Simulation summary

the reaction CHCHCHCHC* → CCHCHCHC* + H* on Al-terminated θ-CuAl2(001) | RPBE//rev-vdW-DF2 (remark: not checked against measurements) | reaction energy relative to isolated adsorbed species, without coadsorbate interactions 0.03 eV
isolated neutral Be–Sn atom pair, lowest electronic state found, relative to the separate atoms | scalar-relativistic Hartree-Fock (remark: not checked against measurements) | V(r = 0.9 Å) 66.75 eV | V(r = 1 Å) 44.50 eV | V(r = 1.1 Å) 30.62 eV | V(r = 1.2 Å) 21.52 eV | V(r = 1.3 Å) 15.30 eV | V(r = 1.4 Å) 10.91 eV
aluminum nitride, P incorporated on the Al sublattice, charge +2, no free-carrier scattering, 1e20 defects/cm³, 300 K, relaxation-time approximation | r2SCAN + T-matrix and Boltzmann transport (remark: this method missed its lab check on dopants that give free carriers; the defect's scattering is probably a little low) | phonon frequency at 50% thermal conductivity accumulation 4.2 THz | phonon mean free path at 50% cumulative thermal conductivity 450 nm
gas-phase reaction between CrO2Cl2 and atomic H yielding CrO2Cl and HCl by abstraction | ωB97M-V//ωB97X-D3(BJ) (remark: this method missed its lab check on transition metals' reaction enthalpies) | ΔH_rxn at 298 K -169.9 kJ mol⁻¹ | ΔrG(100 °C, 1 bar) -192.9 kJ mol⁻¹ | ΔrG(200 °C, 1 bar) -198.3 kJ mol⁻¹ | ΔrG(300 °C, 1 bar) -203.3 kJ mol⁻¹ | ΔrG(400 °C, 1 bar) -208.1 kJ mol⁻¹
dissociation step *CH2C(C)CH → *CH2CC + *CH on the (10-11) facet of Ru | harmonic transition-state theory on RPBE//rev-vdW-DF2 | log10 of the forward rate constant in s⁻¹ at 200 °C 6.5 | log10 of the forward rate constant in s⁻¹ at 300 °C 7.7 | log10 of the forward rate constant in s⁻¹ at 400 °C 8.5 | lg(k_rev/s⁻¹) at 300 °C, site-normalised, unit coverages -0.6
a-InGaZnO4 surface, OH coverage 6.9 nm⁻², etch step *In + *OH + HF(g) + HF(g) → *In-F + HF(g) + H2O(g) (HF turning OH into H2O, with a second HF as the proton's relay, with its F going to In), 1.16 nm² cell | r2SCAN+rVV10 (remark: one patch of a glass that a learned potential made; the surface is metastable, as it has a lower form) | zero-point contribution to E_coads of both molecules before reaction 0.18 eV | ZPE(separated products) − ZPE(separated reactants) 0.00 eV
amorphous Si3N4 with 4.3 NH2 and 4.3 NH per nm², full inhibitor layer of methanesulfonic acid (bound by MeSO3H + NH2* → CH3SO3* + NH3), 1.16 nm² cell, 3.4 molecules per nm² | rev-vdW-DF2//r2SCAN+rVV10 (remark: r2SCAN+rVV10 missed its lab check on layers' densities and losses; one patch of a glass that a learned potential made; the slab has a lower form) | reaction energy per molecule, averaged over the layer -0.87 eV | adsorption reaction energy of the weakest-bound molecule in the layer (negative = exothermic) -0.75 eV
HCHO adsorbate on a clean CoSi2(111) substrate ending in a Si/Co/Si trilayer, coverage 0.91 per nm², intact | RPBE | min. d(O–Si), adsorbate O to surface Si 1.78 angstrom
gas-phase reaction Ti(C5Me5)(OMe)3 + NH3 → Ti(C5Me5)(NH2)(OMe)2 + MeOH | r2SCAN-D4//PBE0-D3(BJ) (remark: not checked against measurements) | enthalpy of reaction at 298 K 68.6 kJ mol⁻¹
free-standing β-Ga2O3 (010) slab (C2/m phase) with 10 cation layers, indexed on a 12.2 × 3.0 × 5.8 Å cell, with 10 H2O taken up on each face per 69 Å² cell | r2SCAN+rVV10 (remark: not checked against measurements) | percent change in the distance between cation planes 1 and 2 with respect to the bulk (counting inward from each surface and averaging the two) 2.4 % | percent change in the distance between cation planes 2 and 3 with respect to the bulk (counting inward from each surface and averaging the two) -1.1 % | percent change in the distance between cation planes 3 and 4 with respect to the bulk (counting inward from each surface and averaging the two) 0.7 % | percent change in the distance between cation planes 4 and 5 with respect to the bulk (counting inward from each surface and averaging the two) -0.8 % | percent change in the distance between cation planes 5 and 6 with respect to the bulk (counting inward from each surface and averaging the two) 0.5 %
Zn-Si co-doped wurtzite AlN with 8.33% Zn and 8.33% Si on the cation sites, (0001) film at 0% biaxial strain, one quasi-random Al40Zn4Si4N48 cell, uniform polarization reversal through the layered hexagonal structure | HSE06 on r2SCAN+rVV10 geometries | theoretical electronic band gap (at the transition state) 4.48 eV
a-InZnO (In:Zn = 1:1), H atom (neighbours Zn at 1.63 Å (which has 3 O), Zn at 1.87 Å (4 O), In at 2.42 Å (5 O); nearest O at 2.20 and 2.65 Å) at interstitial H (charge 0; as H on metal; nearest metals Zn at 1.6 Å, Zn at 1.9 Å, In at 2.4 Å, Zn at 3.1 Å and Zn at 3.2 Å) | LAK on r2SCAN geometries (remark: a learned potential made the glass; the structure isn't a minimum in HSE06; this form is never the stable one in HSE06) | s-orbital spin population in the atom's PAW sphere 0.114 electrons
a-Si:H with 10 at.% H (H12Si108 model), one CH4 molecule, at one cell's lowest site, centred 2.53 Å from the nearest atom of the undisturbed glass, closest contact H to H 2.21 Å | rev-vdW-DF2 on r2SCAN+rVV10 geometries (remark: not checked against measurements; a learned potential made the glass) | incorporation energy relative to the isolated gas species (negative if bound) -0.32 eV
metal-insulator-metal stack of monoclinic (010) HfO2 with (001) TiN electrodes, Ti vacancy (in the electrode's outer plane; nearest its centre are N at 2.1 Å, N at 2.2 Å and N at 2.2 Å) in a stack | PBEsol on r2SCAN geometries (remark: atoms' shifts narrowly missed their lab check; one small model of the interface; the stack has a lower, rebuilt form) | mean initial-state Ti 2p core-electron binding energy shift (ΔCEBE) induced by the defect on 2 atoms lying 3.1 Å from its centre 0.01 eV | initial-state contribution to the defect-induced Hf 4f binding-energy shift of an atom 3.3 Å from the defect's center -0.18 eV | initial-state ΔBE(O 1s) due to the defect (single atom, lower ΔBE of 2 site types 3.4 Å from defect center) -0.16 eV | defect-induced O 1s BE shift without final-state effects (one atom 3.4 Å from the defect center, higher signed value of the 2 site types there) 0.04 eV
amorphous multicomponent oxide with In, Ga and Zn cations in a mole ratio of 1:3:6, Zn atom (bonded to 4 O at 1.93 to 1.97 Å), defect-free, quenched sample 3 | r2SCAN with semicore states (remark: such values missed their lab check; a learned potential made the glass) | zinc-67 quadrupolar coupling C_Q 13.9 MHz
gaseous AsCl2(NHtBu), name: (tert-butylamino)dichloroarsine | ωB97M-V//ωB97X-D3(BJ) | arsenic 4p content of the orbital containing the added electron in the relaxed negative ion 70 % | nitrogen 2p content of the orbital containing the added electron in the relaxed negative ion 14 % | chlorine 3p content of the orbital containing the added electron in the relaxed negative ion 11 % | root-mean-square radius of the excess electron's orbital at the optimized anion geometry 1.9 angstrom